formula	symmetry	theory	result
Ti₂Ir	No. 139	r²SCAN	size of the Ir NMR quadrupolar coupling CQ 217 MHz; frequency of the uppermost Ir NQR line 109 MHz
Cu4Au2Zn	I4/mmm	r²SCAN	size of the Au NMR quadrupolar coupling CQ 217 MHz; frequency of the uppermost Au NQR line 112 MHz